Simulation summary

K₅PdAgO₂ (P4/mmm, No. 123), +1% strain applied along the [001] axis
functional: HSE
theoretical E_g (direct): 1.038 eV
total energy per atom referenced to zero strain: 0.456 meV/atom
uniaxial normal stress (compression negative): 0.552 GPa

InNiF6 (R-3), spins alternating (10-11) planes
functional: HSEsol
largest single-site spin moment (m_max): 0.830 Bohr magnetons

C₆H₁₄Cl₂N₂O₂Zn (P-1, No. 2), under 3 GPa pressure
functional: RS-DDH
theoretical E_g (direct): 7.298 eV

FePd₃Ag (Cmcm, No. 63)
functional: GGA-PBEsol
a-axis lattice constant: 3.943 Å
lattice constant b: 18.74 Å
unit-cell parameter c: 3.920 Å
ρ_calc: 11.07 g cm⁻³
⟨d_NN⟩: 2.691 Å

Ni₇Pt₂ (P-62m, No. 189)
functional: r²SCAN
cell volume per atom: 12.0 A^3/atom

Fe₆Ga₂N (P4/mmm, No. 123)
functional: GGA-PBEsol
E_form: -0.22 eV/atom

Cs6TaNbPo8 (P-43m)
functional: HSE
theoretical E_g: 1.82 eV

MnCr₆Al₆ (Immm, No. 71)
functional: PET-OMat-S (machine-learned potential)
E_form: 0.05 eV/atom

AgCuBi (I4/mmm)
functional: MS-PBEl
cell volume per atom: 19.9 A^3/atom

HfCo₂NiSi₅ (P3m1, No. 156)
functional: r²SCAN
theoretical E_g: 0.00 eV

ordered Al₀.₈In₀.₂P₀.₄Sb₀.₆ (Imm2, No. 44)
functional: HSE
a-axis lattice constant: 4.198 Å
lattice constant b: 21.11 Å
unit-cell parameter c: 5.971 Å
ρ_calc: 4.079 g cm⁻³
⟨d_NN⟩: 2.489 Å
minimum first-shell coordination distance d_min of Al: 2.373 Å

SrCuMnGe₂ (I-4m2, No. 119), ε = +3% along [001], all other strain components zero
functional: LDA
density of states within about 0.2 eV of the Fermi energy: 0.599 states/eV per atom
spin polarization near the Fermi level: -4.62 %
largest single-site spin moment (m_max): 2.737 Bohr magnetons
MAE per atom (> 0 for easy axis): -0.021 meV/atom
K_MCA (> 0 for an easy axis): -0.187 MJ/m³
orbital moment m_orb of the most strongly magnetic element: 0.019 Bohr magnetons

ordered In₀.₅Al₀.₅P₀.₅As₀.₅ (P3m1, No. 156), lattice parameters set to InAlPSb values
functional: GGA-PBEsol
G_H: 31.64 GPa
VRH Young's modulus: 74.82 GPa
elastic stiffness coefficient c11: 85.37 GPa
elastic stiffness coefficient c12: 21.55 GPa
elastic stiffness coefficient c13: 11.02 GPa
elastic stiffness coefficient c33: 95.22 GPa

Ti₂Fe₃Al (P4/mmm, No. 123)
functional: GGA-PBEsol
density of states within about 0.2 eV of the Fermi energy: 0.961 states/eV per atom

Cu₄AgAl₅ (P4/mmm, No. 123), +2.4% strain applied along the [110] axis
functional: HSE
theoretical E_g: 0.00 eV

ZnPo (P63mc)
functional: HSE
theoretical E_g: 0.43 eV